DFT results

formula, space group, system, method, remark, result
molybdenum phosphide (MoP), P-6m2, "Au impurity, chemical potentials bounded by the elemental phases or spontaneous vacancy formation, competing compounds not considered", PBEsol on r2SCAN geometries, the same calculation in r2SCAN missed its lab check; this route is in doubt, "Mo-rich equilibrium activation enthalpy of diffusion via V_Mo, with its most stable site as the zero of energy 7.72 eV; equilibrium Ea for Mo-vacancy-assisted diffusion from the ground-state site, P-rich 4.65 eV"
AlMo3, Pm-3n, "Cu impurity, chemical potentials bounded by the elemental phases or spontaneous vacancy formation, competing compounds not considered", optB86b-vdW on r2SCAN geometries, the same calculation in r2SCAN missed its lab check; this route is in doubt, "Mo-rich equilibrium activation enthalpy of diffusion via V_Mo, with its most stable site as the zero of energy 6.82 eV; equilibrium Ea for Mo-vacancy-assisted diffusion from the ground-state site, Al-rich 5.31 eV"
molybdenum mononitride (MoN), Pnma, "Au impurity, chemical potentials bounded by the elemental phases or spontaneous vacancy formation, competing compounds not considered", optB86b-vdW on r2SCAN geometries, "the same calculation in r2SCAN missed its lab check; the perfect host can distort, which makes this less sure; this route is in doubt", "Mo-rich equilibrium activation enthalpy of diffusion via V_Mo, with its most stable site as the zero of energy 3.38 eV; equilibrium Ea for Mo-vacancy-assisted diffusion from the ground-state site, N-rich 2.31 eV"